Crystal  Symmetry  Theory  Result
monoclinic Cs2Ag2PuSe4  C2/m  r2SCAN+rVV10  shortest Ag–Se distance 2.63 Å; shortest Pu–Se distance 2.84 Å; shortest Cs–Se distance 3.59 Å
triclinic C14H12O8S  P-1  r2SCAN+rVV10  shortest C–H distance 1.08 Å; shortest C–O distance 1.21 Å; nearest-neighbour spacing d(C–C) 1.39 Å; shortest O–S distance 1.45 Å
hexagonal DyRhSn  P-62m  r²SCAN  shortest Rh–Sn distance 2.74 Å; shortest Dy–Rh distance 2.97 Å
Eu2GeSe4  P21/m  r2SCAN+rVV10  shortest Ge–Se distance 2.35 Å; shortest Eu–Se distance 3.06 Å
cubic SrAu4In  F-43m  r²SCAN  nearest-neighbour spacing d(Au–Au) 2.82 Å; shortest Au–In distance 3.32 Å; shortest Sr–Au distance 3.32 Å
monoclinic NiTiVS4  Cm  r²SCAN  shortest Ni–S distance 2.35 Å; shortest Ti–S distance 2.35 Å; shortest V–S distance 2.38 Å
tetragonal SrSiN2  I-42d  r²SCAN  shortest Si–N distance 1.75 Å; shortest Sr–N distance 2.61 Å
rhombohedral MgHfZn17  R3m  r²SCAN  nearest-neighbour spacing d(Zn–Zn) 2.48 Å; shortest Mg–Zn distance 2.91 Å; shortest Hf–Zn distance 3.00 Å
tetragonal YIrSn3  I4mm  r²SCAN  shortest Ir–Sn distance 2.52 Å; shortest Y–Sn distance 3.41 Å
rhombohedral Ta8O13(SO4)8  R-3  r²SCAN  shortest S–O distance 1.41 Å; shortest Ta–O distance 1.88 Å; nearest-neighbour spacing d(O–O) 2.45 Å
Mo3ReBe8  P3m1  r²SCAN  nearest-neighbour spacing d(Be–Be) 2.16 Å; shortest Mo–Be distance 2.57 Å; shortest Re–Be distance 2.58 Å
LaAuZnAl2  I-4m2  r²SCAN  shortest Au–Al distance 2.58 Å; shortest Zn–Al distance 2.58 Å; shortest La–Al distance 3.38 Å
tetragonal La5RuAg4  P4/mmm  r²SCAN  shortest La–Ru distance 3.10 Å; shortest La–Ag distance 3.27 Å
monoclinic Sc6NiGa3  P2_1/m  r²SCAN  shortest Sc–Ni distance 2.50 Å; shortest Sc–Ga distance 2.68 Å
tetragonal ZrCuSi  P4/nmm  r²SCAN  shortest Cu–Si distance 2.43 Å; shortest Zr–Si distance 2.76 Å
tetragonal La2Fe2In  P4/mbm  r²SCAN  nearest-neighbour spacing d(Fe–Fe) 2.32 Å; shortest Fe–In distance 3.00 Å; shortest La–Fe distance 3.08 Å
MoGa4  Im-3m  r²SCAN  shortest Mo–Ga distance 2.53 Å
rhombohedral SrMg2Zn2Si2  R-3m  r²SCAN  shortest Zn–Si distance 2.53 Å; shortest Mg–Zn distance 2.76 Å; shortest Sr–Si distance 3.33 Å
monoclinic Pd4AgS  C2/c  r²SCAN  shortest Pd–S distance 2.29 Å; shortest Pd–Ag distance 2.76 Å
triclinic C10H12ClNO3S  P-1  r2SCAN+rVV10  shortest H–N distance 1.02 Å; shortest C–H distance 1.08 Å; shortest C–O distance 1.21 Å; nearest-neighbour spacing d(C–C) 1.39 Å; shortest O–S distance 1.43 Å; shortest C–Cl distance 1.73 Å
trigonal AgMgAlCl6  P-31c  r²SCAN  shortest Al–Cl distance 2.34 Å; shortest Mg–Cl distance 2.49 Å; shortest Ag–Cl distance 2.77 Å
monoclinic Rb2TlUTe4  P2/m  r2SCAN+rVV10  shortest U–Te distance 2.99 Å; shortest Tl–Te distance 3.27 Å; shortest Rb–Te distance 3.54 Å
monoclinic K3Cu3Nb2Se8  C2/c  r2SCAN+rVV10  shortest Nb–Se distance 2.39 Å; shortest Cu–Se distance 2.42 Å; shortest K–Se distance 3.29 Å
monoclinic Tl2UPuSe4  P2/m  r2SCAN+rVV10  shortest U–Se distance 2.93 Å; shortest Pu–Se distance 2.94 Å; shortest Tl–Se distance 3.31 Å
SrSc4Cu5  P4/mmm  r²SCAN  shortest Sc–Cu distance 2.71 Å; shortest Sr–Cu distance 3.25 Å
trigonal Mg7Ag2  P-3m1  r²SCAN  shortest Mg–Ag distance 2.79 Å; nearest-neighbour spacing d(Mg–Mg) 2.96 Å
monoclinic Ni5Pt4  C2/m  r²SCAN  shortest Ni–Pt distance 2.55 Å
rhombohedral W2CrMn3  R-3m  r²SCAN  shortest Cr–Mn distance 2.37 Å; shortest W–Mn distance 2.78 Å
trigonal K3NaCu2H6  P-3m1  r²SCAN  shortest Cu–H distance 1.59 Å; shortest Na–H distance 2.37 Å; shortest K–H distance 2.66 Å
trigonal LaGaGe2  P-3m1  r²SCAN  nearest-neighbour spacing d(Ge–Ge) 2.55 Å; shortest Ga–Ge distance 2.56 Å; shortest La–Ge distance 3.18 Å
BaSrCl2F2  P4mm  r²SCAN  shortest Sr–F distance 2.52 Å; shortest Ba–F distance 2.63 Å; shortest Sr–Cl distance 3.12 Å
tetragonal Mg6ZnCrO8  P4/mmm  r2SCAN+U  shortest Mg–O distance 2.07 Å; shortest Cr–O distance 2.12 Å; shortest Zn–O distance 2.12 Å